Computed values

DFT-r2SCAN gives ScRu4Sn3 in Im-3m, cubic a density of 10.31 g/cm³, an energy above competing phases of -20 meV/atom, a cohesive energy of 5.26 eV/atom and a states at Fermi level of 0.22 per eV per atom.

DFT-r2SCAN gives CdZnAlSbTe2 in Cm, monoclinic a bulk modulus of 47 GPa.

r²SCAN+rVV10 gives Ca2InN in Cmcm, orthorhombic a density of 4.01 g/cm³, an energy above competing phases of -10 meV/atom, a cohesive energy of 3.84 eV/atom and a states at Fermi level of 0.28 per eV per atom. In the lab, Ca2InN (orthorhombic) shows a density of 3.915 g/cm³ (single crystal, 160 K, X-ray density from lattice parameters).

r²SCAN+rVV10 predicts that the (310) surface of Ag2HgSI2 in Cmc21 has an ionization energy of 6.2 eV.